compound; symmetry; theory; result
Mg₂Ni₂Ge; Immm; r²SCAN; "wavelength of the dip in reflectivity 400 nm; reflectance R(λ_dip) 42 %"
La2EuPt3Pb3; Amm2; r²SCAN; "average Bader charge of La 1.53 e; average Bader charge of Eu 1.33 e; average Bader charge of Pt -1.37 e; average Bader charge of Pb -0.09 e"
Zr4AlGeC2; P-6m2; r²SCAN; "average volume of zirconium atoms by Bader partitioning 14.0 Å3; average volume of aluminum atoms by Bader partitioning 26.0 Å3; average volume of germanium atoms by Bader partitioning 24.6 Å3; average volume of carbon atoms by Bader partitioning 14.6 Å3"
La₄AsS₃; I4/mmm; r2SCAN+rVV10; "R at λ = 450 nm 21 %; R at λ = 550 nm 14 %; R at λ = 633 nm 11 %; R at λ = 650 nm 15 %"